Calculated properties

Compound  System  Theory  Remark  avg. Bader charge (bonded Si neighbors, pre-kick) [e]
fluorine-terminated silicon (111) surface with one F on each topmost atom  recoil ejection of F from the surface, kick along the outward normal to the F atom, which has 1 F-Si bond to the surface and is outermost, 1.15 nm² cell at 0 K  r²SCAN  Bader's method divides the host's own bonds unreliably  0.78